First-principles data

Task: estimate the PBEsol on HSE06 geometries result for an N vacancy (charge 0; spin moment 1 μB; 1.6 Å into the Al0.25Ga0.75N from the interface at the N face (000-1) of GaN; nearest its centre are Ga at 1.9 Å, Ga at 1.9 Å and Ga at 1.9 Å) in a stack of fully strained Al0.25Ga0.75N on (0001) GaN (remark: atoms' shifts narrowly missed their lab check; one small model of the interface; the alloy is an ordered stand-in).
Answer: defect-induced initial-state ΔE_B(Ga 2p) for one atom at a distance of 3.2 Å from the defect center 0.02 eV, defect-induced ΔE_B(N 1s) (initial state, averaged over 2 atoms 3.2 Å from the defect center) 0.01 eV, defect-induced N 1s BE shift without final-state effects (one atom 3.3 Å from the defect center, lower signed value of the 2 site types there) -0.12 eV and mean initial-state N 1s core-level shift (CLS) in binding energy due to the defect for 2 atoms at 3.3 Å from its centre (higher in value of 2 inequivalent sets there) -0.01 eV

Task: estimate the TASK result for a single Ge vacancy in the near-interface region of GeO2 on (001)-oriented Ge (5.1 Å into the Ge from interface 1, at a site bonded to 4 Ge) (remark: one site in one model; one charge is only metastable; not converged with the cell's size; the same calculation in HSE06 missed its lab check).
Answer: energy of the +1/0 charge transition level above the valence-band maximum of germanium -0.47 eV and energy of the -2/-3 charge transition level above the valence-band maximum of germanium 0.75 eV

Q: What does DD-PBE0 on HSE06 geometries give for Hf-site Ca paired with Hf-site Nb in m-hafnium(IV) oxide (charge -2, spin 1/2, about C1 symmetry, nucleus: Hf with 7 O at 2.06 to 2.26 Å, 3.44 Å from the atom with the most spin)?
A: The Voronoi spin population of the atom is 0.004 electrons.

Q: What does r2SCAN ΔSCF give for an In substitutional paired with interstitial F in diamond-cubic germanium (at the measured lattice, charge 0, atom: Ge with 1 F at 1.85 Å and 3 Ge at 2.42 to 2.43 Å, 1.8 Å from the defect) (remark: such values missed their lab check; one k-point can split like atoms by about 0.3 eV)?
A: The Ge 2p binding energy shift with respect to the pristine bulk is 0.67 eV, the initial-state Ge 2p binding-energy shift with respect to the pristine crystal is 0.47 eV and the final-state contribution to the Ge 2p core-level shift relative to the perfect crystal is 0.20 eV.

Task: estimate the RPBE on rescaled rev-vdW-DF2 geometries result for substitutional Pd at the Al site 2.2 Å below the Al/Rh-terminated RhAl(110) surface (remark: the same calculation in rev-vdW-DF2 missed its lab check on pure metals).
Answer: formation energy of substitutional Pd on the Al site (referenced to the elemental solids) 2.52 eV and energy change on moving the impurity to this site from an equivalent site 4.3 Å below the surface 0.11 eV

Task: estimate the LAK on r2SCAN geometries result for an O atom (neighbours Ga at 1.87 Å (which has 4 O), In at 2.13 Å (4 O), In at 2.28 Å (6 O), In at 2.40 Å (6 O); H at 2.15 Å; 2.15 Å from the defect) at an O vacancy with one H 2.2 Å away (charge -1; as H on metal; the missing O was bonded to 2 In and 2 Ga; the metals nearest to the vacant site are In at 1.5 Å, Zn at 1.7 Å, In at 2.3 Å, Ga at 2.8 Å and Ga at 3.7 Å) in amorphous In-Ga-Zn oxide (In:Ga:Zn = 4:2:3) (remark: such values missed their lab check; a learned potential made the glass; metals trap two of the electrons, and in HSE06 such forms are almost never as stable as charge +1).
Answer: oxygen-17 quadrupolar coupling C_Q 3.20 MHz and electric-field-gradient (EFG) asymmetry η 0.89

Task: estimate the RPBE on r2SCAN geometries result for vacancy-assisted Ir migration in hexagonal zirconium (space group P6_3/mmc, No. 194) (on Zr's site, paired with a vacancy of Zr) (remark: not checked against measurements).
Answer: migration barrier within the (001) plane 0.86 eV, upper bound on the migration barrier for three-dimensional diffusion 0.99 eV, peak energy of the highest impurity–vacancy exchange step, measured from the most strongly bound impurity–vacancy pair 0.86 eV and impurity–vacancy binding energy (positive if attractive) 0.19 eV

Q: What does PBEsol ΔSCF on r2SCAN+rVV10 geometries give for an As atom (bonded to 3 H, and to Ta of the surface) of intact adsorbed AsH3 on bare cubic TaN(100), distorted (coverage 0.65 per nm²) (remark: its lab check passed, but had no case like this; the thin slab distorts; the surface is metastable, as it has a lower form; the slab is probably too thin, so it may be 0.4 eV off; its calibration, in a metal, may not carry over; at best metastable, as a reacted form is lower)?
A: The As 3d5/2 core-level binding energy relative to E_F (calibrated against one experimental peak) is 43.52 eV.

Task: estimate the G0W0@ωB97X-D3(BJ)//ωB97X-D3(BJ) result for gaseous PdCl2(tmeda) (name: dichloro(tetramethylethylenediamine)palladium) (remark: not checked against measurements).
Answer: electron binding energy of occupied level 1, numbered downward from the highest with degenerate levels taken together 8.6 eV, electron binding energy of occupied level 2, numbered downward from the highest with degenerate levels taken together 8.8 eV, electron binding energy of occupied level 3, numbered downward from the highest with degenerate levels taken together 8.9 eV, electron binding energy of occupied level 4, numbered downward from the highest with degenerate levels taken together 8.9 eV, electron binding energy of occupied level 5, numbered downward from the highest with degenerate levels taken together 10.3 eV and electron binding energy of occupied level 6, numbered downward from the highest with degenerate levels taken together 10.5 eV

Q: What does LAK on r2SCAN geometries give for an O atom (bonded to 4 In; 3.78 Å from the defect) at two interstitial H from a split H2 (charge 0; as one H on metal and a hydroxyl; the metals nearest to either H are In at 1.9 Å, In at 2.0 Å, In at 2.5 Å, In at 2.6 Å and In at 2.7 Å) in non-crystalline In–Ga–Zn oxide with [In]:[Ga]:[Zn] = 10:1:1 (remark: such values missed their lab check; a learned potential made the glass)?
A: The oxygen-17 quadrupolar coupling C_Q is 2.47 MHz.

Task: estimate the r2SCAN+rVV10 on rev-vdW-DF2 geometries result for an ordered monolayer of the thiol C10H5F17S (R-SH → RS* + H*, R = 1H,1H,2H,2H-perfluorodecyl, H* on a surface anion) on bare α-Al2O3(1-102) slab (2.05 molecules per nm², 1 per cell) (remark: not checked against measurements).
Answer: reaction energy per molecule relative to the uncoated surface and gas-phase molecules (negative = favorable) -2.57 eV

Task: estimate the DFT-r2SCAN result for Co diffusion along the coincidence interface of Cu(111) with N-terminated wurtzite AlN(000-1) (matched at 13:9 surface cells, rotated by 13.9°, AlN strained by -2.2% and -2.2%) (remark: this method missed its lab check; an idealized interface; may depend on the cell's width; the cell's two interfaces act on each other across the thin layer).
Answer: E_m^[-101] (Co interstitial/interstitialcy) 0.81 eV and E_m^[1-21] (Co interstitial/interstitialcy) 0.81 eV

Q: What does RPBE on rescaled rev-vdW-DF2 geometries give for In in place of one Si atom 5.0 Å below the Si/Ti-terminated TiSi(210) surface (axes b < c < a) (remark: the same calculation in rev-vdW-DF2 missed its lab check on pure metals)?
A: The substitution energy E_sub with InH3 gas minus 3/2 H2 as the In reservoir and solid Si as the Si reservoir is 0.67 eV.

Q: What does HISS give for C on O's site with added H near the interface of amorphous Al2O3 on bixbyite In2O3(001) (6.2 Å into the bixbyite In2O3 from interface 1) (remark: one site in one model; includes a wider rearrangement of the stack; an unsure charge correction; its depth differs with its charge; the passivant doesn't stay bonded at the defect; not checked against measurements)?
A: The H binding energy E_b (vs. free atom, E_F at the bixbyite In2O3 VBM, positive = bound) is 4.53 eV and the H removal energy referenced to the free atom at E_F = (E_c + E_v)/2 of bixbyite In2O3 (positive if bound) is 2.75 eV.

Task: estimate the optB88-vdW//rev-vdW-DF2 result for the reaction SiH2I2* → SiH2I* + I* on Si-terminated IrSi(011) (axes b < a < c) precovered with 19.1 Ir per nm² (1.57 nm² cell) (remark: the same calculation in rev-vdW-DF2 missed its lab check on clean surfaces' barriers; the surface itself rearranges; the saddle is mainly another motion than the bond's breaking; the clean surface's value is doubtful).
Answer: ΔE_TS relative to the clean surface (gas-phase reference for both) -0.69 eV

Task: estimate the CCSD(T)//ωB97X-D3(BJ) result for gaseous AsCl2(NEt2) (name: dichloro(diethylamino)arsine) (remark: not checked against measurements; the ion is at best metastable).
Answer: ionization energy (adiabatic) 8.30 eV

Task: estimate the rev-vdW-DF2 result for the band of the Ge-H stretch of GeH bonded to three Si (one mode per cell) at the reacting site after the step Si-H* + Hf(NEtMe)4 → Si-Hf(NEtMe)3* + HNEtMe on Si0.5Ge0.5(100)-(2×1):H (one H bonded to each dimer atom) (1.2 nm² cell) (remark: one random arrangement of the alloy; the product may have lower forms).
Answer: harmonic frequency 1956 1/cm

Q: What does PBEsol on HSE06 geometries give for Al-site Sc paired with the N vacancy in w-aluminium nitride (charge 0, spin 1/2, about Cs symmetry, nucleus: Sc with 4 N at 2.08 to 2.88 Å, part of the defect and with the most spin)?
A: The Voronoi spin population of the atom is 0.341 electrons.

Task: estimate the transition-state theory with Eckart tunneling on ωB97M-V//ωB97X-D3(BJ) result for the vapor-phase conversion of GaF3 and SiH2I2 into GaF2I and SiH2FI by exchange of ligands (remark: not checked against measurements; overstated, as the saddle lies below the reactants).
Answer: log10 rate constant (cm3 molecule-1 s-1, 100 °C, high-P limit) -9.7, log10 rate constant (cm3 molecule-1 s-1, 200 °C, high-P limit) -10.3, log10 rate constant (cm3 molecule-1 s-1, 300 °C, high-P limit) -10.9 and log10 rate constant (cm3 molecule-1 s-1, 400 °C, high-P limit) -11.4

Task: estimate the HSE06-D3(BJ)//r2SCAN+rVV10 result for the reaction Ga(CH3)3(g) → Ga(CH3)2* + CH3* (dissociative adsorption; Ga(CH3)2 goes to the N atom and CH3 to the In atom) at two bonded surface atoms (bare In and bare N) on clean InN(11-20) (1.40 nm² cell) (remark: not checked against measurements).
Answer: E_ads before reaction (negative = bound) -2.07 eV and E_rxn (product vs. separated reactants) -2.36 eV

Task: estimate the r2SCAN+rVV10 result for a substrate-free ZrO2 film with a thickness of 6 cation layers, cut parallel to the (001) plane of the polar Pca21 crystal (polar axis c, 1×2 cell, with 2 × (OH⁻ added on the positive face and H⁺ added on the negative face), doped with 2 N for O and 1 O vacancy per 53 Å² cell, dopants in the middle layers) (remark: not checked against measurements; the doped film is only metastable).
Answer: average change in bond vectors upon doping, cation layer 1 counted from the polarization-positive face 0.05 Å, average change in bond vectors upon doping, cation layer 2 counted from the polarization-positive face 0.06 Å, average change in bond vectors upon doping, cation layer 3 counted from the polarization-positive face 0.11 Å, average change in bond vectors upon doping, cation layer 4 counted from the polarization-positive face 0.26 Å, average change in bond vectors upon doping, cation layer 5 counted from the polarization-positive face 0.41 Å and average change in bond vectors upon doping, cation layer 6 counted from the polarization-positive face 0.36 Å

Task: estimate the PBEsol ΔSCF on HSE06 geometries result for an O atom (bonded to 4 Al at 1.80 to 2.07 Å; 4.6 Å into the amorphous Al2O3 from the interface) in a stack of amorphous Al2O3 film on amorphous InGa3Zn2O8 (remark: atoms' shifts narrowly missed their lab check; one small model of the interface).
Answer: O 1s core-level shift with respect to the mean binding energy in the a-Al2O3 interior 0.44 eV, initial-state contribution to the O 1s core-level shift relative to the mean line inside the amorphous Al2O3 0.43 eV and ΔBE(O 1s) from final-state screening (vs. a-Al2O3 interior average) 0.01 eV

Task: estimate the PBEsol ΔSCF on r2SCAN+rVV10 geometries result for an N atom (in C2H6N; bonded to 2 C, and to Ti of the surface) of the adsorbed product of the step Hf(NMe2)3* → Hf(NMe2)2* + NMe2* (earlier: Hf(NMe2)4 dissociates at its bond to NMe2) on clean (100)-oriented TiN surface (coverage 0.86 per nm²) (remark: its lab check passed, but had no case like this; the program warned about the relaxation's electronic state; the product may have lower forms).
Answer: N 1s core-level binding energy relative to E_F (calibrated against one experimental peak) 397.92 eV and XPS chemical shift of N 1s from the substrate component 0.48 eV

Task: estimate the DFT-r2SCAN result for vacancy-assisted Co migration in tetragonal moly disilicide (space group I4/mmm, No. 139) (on Mo's site, paired with a vacancy of Mo).
Answer: Bader charge on Co in the most stable configuration -0.04 e, Co magnetic moment in the lowest-energy configuration 1.38 μ_B, ground-state relaxation volume -6.1 Å3, minimum Co-Si distance in the ground state 2.55 Å and minimum Co-Mo distance in the ground state 3.16 Å